Calculated properties

Within HISS, the C-H pair (C_O–Hᵢ) in alpha-Al₂O₃ (space group R3̄c, #167) (total magnetization (μB): 1 for q = 0, 0 for q = -1) (remark: such values missed their lab check) is found to have a vertical emission energy for radiative electron capture at charge state 0 of 3.38 eV, a vertical photoionization energy for electron emission from charge state -1 of 6.75 eV, a vertical emission energy for recombination of a valence band hole with the defect in charge state -1 of 2.70 eV and a vertical photoionisation energy for hole release from charge state 0 of 6.07 eV.

Within PBEsol ΔSCF on r2SCAN+rVV10 geometries, a surface O atom (bonded to H and 3 Zn; level with the adsorbate-free surface's top heavy atom) beside reacted acetic acid (split into C2H3O2 (on Zn) and H (on O)) on clean (101̄0) surface of wurtzite ZnO (at a coverage of 0.75/nm²) (remark: other products may be lower) is found to have an O 1s core ionization energy (relative to the vacuum level of the surface with no adsorbate, calibrated using one experimental peak) of 537.61 eV and a XPS chemical shift of O 1s from the substrate component of 1.99 eV.

Within ωB97M-V/SMD//B3LYP-D4, the wet-etch step in which H₃PO₄ in water breaks the Al-P bond of the AlP cluster model Al(OH)₂(H₂O)-PH₂ (3 extra explicit H2O, [etchant] = 1 M, incoming ligand coordinates to the metal first) (remark: this method missed its lab check; includes the metal's uptake of water; the metal may hold too few waters) is found to have a ΔGRC relative to isolated reactants (T = 25 °C) of -11.9 kJ/mol, a Gibbs energy change at 25 °C from the separated reactants to the first intermediate (bond uncleaved, metal bearing a new group other than water) of 3.7 kJ/mol, a G(INT2) − G(separated reactants) at 25 °C (bond intact, new non-aqua ligand on the metal) of -40.6 kJ/mol, a G(TS3, H transfer) − G(isolated reactants) at 25 °C of -8.5 kJ/mol, a Gibbs free energy of the third intermediate (bond intact, new non-water ligand on the metal) relative to the separated reactants at 25 °C of -96.6 kJ/mol and a free energy of the product complex with respect to the isolated reactants at 25 °C of -120.6 kJ/mol.

the reaction BC* → B* + C* on Al/Co-terminated CoAl(110) was studied in optB88-vdW//rev-vdW-DF2 (remark: not checked against measurements), where its reaction energy with each species adsorbed separately equals -0.67 eV.

thermal ALD of Ni2Si on Ni-terminated δ-Ni2Si(100) (axes b < a < c) from Ni(EtCp)2, then SiH4, then H2 (doses: 10 Pa for 2 s then 100 Pa for 10 s then 100 Pa for 10 s, with 5 s purges) was studied in a mean-field microkinetic model on rev-vdW-DF2 (worse than guessing on published processes) (remark: this model missed its lab check; growth from the precursor alone may be false; the model has no sink for the precursor's carbon, so any that stays limits growth; saturation is unsure, as dense layers rebuild the surface; by-products leave only because the model's crowding weakens their binding; unlimited, CVD-like growth from an endless supply of gas, off the film's composition, with solid C favoured), where its net Ni growth per cycle at 300 °C equals 0.37 atoms/nm² and its net Si growth per cycle at 300 °C equals 0.73 atoms/nm².

A surface Ir atom (bonded to 9 Ir, and to Cl of the adsorbate; 1.2 Å below the adsorbate-free surface's top heavy atom; one of 2 alike) beside intact adsorbed WOCl4 on Ir(111)-(2×2) with 0.25 ML of O in fcc sites (at a coverage of 0.98/nm²) was studied in PBEsol ΔSCF on r2SCAN+rVV10 geometries (remark: its lab check passed, but had no case like this; partly dissociated, with a bond stretched by over 18%; at best metastable, as a reacted form is lower; a bond of the surface opens), where its Ir 4f7/2 core-level binding energy relative to EF (calibrated against one experimental peak) equals 60.55 eV and its XPS chemical shift of Ir 4f7/2 from the substrate component equals -0.26 eV.

Within LDA, a bilayer of GaSe-type Ga2SSe (S-Ga-Ga-Se from the bottom) on ZrS2 sliding from AbC AccA to AbC BaaB stacking (bottom-up stacking notation, uppercase anions, strained into a commensurate 1×1 cell) (remark: not checked against measurements) is found to have a lattice constant of 3.614 Å, a change in electrostatic potential difference across the slab (vacuum above minus vacuum below) of -86.7 mV, a switchable P_2D (half the absolute change in vertical dipole per area) of 0.384 pC/m, a sliding barrier per unit cell out of AbC AccA stacking of 23.70 meV per unit cell, a sliding barrier per area out of AbC AccA stacking of 2.095 meV/Å² and a ΔE_slide out of AbC BaaB stacking of 4.83 meV per unit cell.

nitrogen on the oxygen site near the interface of a-HfO₂ on a-SiO₂ (site in the amorphous HfO₂ film, 1.3 Å off interface 1, CN = 3 (Hf)) was studied in HSE06 (remark: one site in one model; a metastable level; includes a wider rearrangement of the stack; not converged with the cell's size; this method missed its lab check), where its vertical defect level above the valence band edge of amorphous HfO₂, charge state +2 to +1 equals 3.87 eV, its E(q = +1, geometry of q = +2) − E(q = +1, relaxed geometry) equals 1.37 eV, its vertical defect level above the valence band edge of amorphous HfO₂, charge state +1 to +2 equals 1.13 eV, its E(q = +2, geometry of q = +1) − E(q = +2, relaxed geometry) equals 1.37 eV and its ΔQ between the relaxed geometries of charge states +2 and +1 equals 3.4 amu^½ Å.

a single Hf atom adsorbed on Mo(211) was studied in r2SCAN+rVV10 (remark: the slab's magnetism may be an artefact), where its dTS(ad–Mo), shortest, lowest-barrier hop equals 2.56 Å, its saddle-point height over the outermost atom of the clean surface, lowest-energy hopping path equals 1.27 Å, its Bader charge at the saddle point of the lowest-barrier hop equals 0.76 e and its unsigned Hirshfeld spin moment of the adatom in the transition state for the easiest hop equals 0.03 μ_B.

An N atom (bonded to 3 Si at 1.72 to 1.84 Å; 5.0 Å from the defect's centre; 2.9 Å into the amorphous Si3N4 from the other interface) at an N vacancy (charge +1; 4.2 Å into the amorphous Si3N4 from the interface) in a stack of Si3N4 on Si(111) was studied in r2SCAN ΔSCF on HSE06 geometries (remark: atoms' shifts narrowly missed their lab check; one small model of the interface; atoms move off their sites), where its N 1s CLS vs. mean BE inside defect-free a-Si₃N₄ equals 1.34 eV.

the reaction RuH2(PF3)2* → RuH2(PF3)* + PF3* on Al/Ru-terminated RuAl(110) was studied in harmonic transition-state theory on optB88-vdW//rev-vdW-DF2 (remark: the same calculation in rev-vdW-DF2 missed its lab check on barriers; a bond is so stretched that an adsorbate may be little more than its pieces; a ligand is bound by another atom than usual), where its log10 of the forward rate constant in s⁻¹ at 200 °C equals 12.3, its log10 of the forward rate constant in s⁻¹ at 300 °C equals 12.4 and its log10 of the forward rate constant in s⁻¹ at 400 °C equals 12.4.

A Ga atom (bonded to 4 O; 3.00 Å from the defect) at an O vacancy with one H 2.4 Å away (charge -1; as H on metal; the missing O was bonded to 3 Ga; the metals nearest to the vacant site are Ga at 1.5 Å, Ga at 1.7 Å, Ga at 2.1 Å, Ga at 3.1 Å and Zn at 3.4 Å) in Ga-Zn-O in the amorphous phase (Ga:Zn at. ratio 5:1) was studied in r2SCAN (remark: such values missed their lab check; a learned potential made the glass; metals trap two of the electrons), where its nuclear quadrupole coupling constant C_Q of ⁷¹Ga equals -18.8 MHz and its quadrupole asymmetry parameter η equals 0.71.